Computed values

Nd(IO₃)₃ in P2₁/c, Eu-for-Nd substitution
functional: r²SCAN with HSE06 band edges
emission linewidth at room temperature for hole capture by the -1 charge state: 0.43 eV

alpha-Al₂O₃ in R3̄c, Hf-for-Al substitution
functional: DD-RSH-CAM
remark: further charges may be stable
emission linewidth at room temperature for hole capture by the 0 charge state: 0.80 eV

rhombohedral BaTiO₃ in R3m, Ni-for-Ba substitution
functional: DD-RSH-CAM
FWHM at room temperature of the luminescence from electron capture by a centre of charge +1: 0.72 eV

SrSnO₃ in Imma, Al-for-Sn substitution
functional: r²SCAN with HSE06 band edges
remark: further charges may be stable; The perfect crystal gains by a distortion that a defect or a carrier set off in another calculation, so it is probably unstable at 0 K, and these numbers are for the undistorted form
FWHM at room temperature of the luminescence from electron capture by a centre of charge 0: 0.62 eV

normal spinel Mg₂TiO₄, antisite Ti on the Mg sublattice
functional: r²SCAN with HSE06 band edges
remark: further charges may be stable
emission linewidth at room temperature for hole capture by the +1 charge state: 0.67 eV

LuY3O6 in C2, O vacancy, site 4c at 0.14 0.38 0.26
functional: r²SCAN with HSE06 band edges
emission linewidth at room temperature for hole capture by the +1 charge state: 0.58 eV

AuAlSe₂ in Ibam, Si-for-Al substitution
functional: r²SCAN+rVV10 with HSE06 band edges
emission linewidth at room temperature for hole capture by the 0 charge state: 0.41 eV

Be₅Te₃Se₂ in I4̄m2, vacant Se site
functional: r²SCAN with HSE06 band edges
FWHM at room temperature of the luminescence from electron capture by a centre of charge +2: 0.35 eV